First-principles data

| Compound | System | Functional | Remark | Magnitude of the defect energy difference between the two domains [eV] |
|---|---|---|---|---|
| vacancy of O at the head-to-tail 90° domain wall on (011) in polar orthorhombic (Pca21) HfO2 | a twin that exchanges b and c, by the operation (a,c,b), charge +2, defect at (0.25, 0.75, 0.75) of the non-polar parent's cell, 3-fold O site, one defect per 74 Å² of wall | r²SCAN on r²SCAN+rVV10 geometries | not checked against measurements; the periodic cell distorts the wall's potential step; uncorrected for its images' field, which can attract the wall | 0.000 |
| La substituting for Hf paired with an O vacancy at the 180° domain wall on (100) in polar orthorhombic (Pca2₁) HfO₂ | with the tetragonal pattern reversed and the polar layers in register, charge +1, defect at (0, 0, 0) and (-0.25, -0.25, -0.25) of the non-polar parent's cell, 3-fold O site, one defect per 51 Å² of wall | r²SCAN on r²SCAN+rVV10 geometries | not checked against measurements; the defect changes its form as the wall passes; uncorrected for its images' field, which can attract the wall | 1.541 |
| Al substituting for Hf paired with an O vacancy at the 180° domain wall on (100) in polar orthorhombic (Pca2₁) Hf₀.₅Zr₀.₅O₂ | with the tetragonal pattern reversed and the polar layers in register, cations ordered in planes that alternate along c, charge +1, defect at (0, 0, 0) and (-0.25, -0.25, 0.25) of the non-polar parent's cell, 3-fold O site, one defect per 51 Å² of wall | HSE06 on r²SCAN+rVV10 geometries | not checked against measurements; uncorrected for its images' field, which can attract the wall | 0.022 |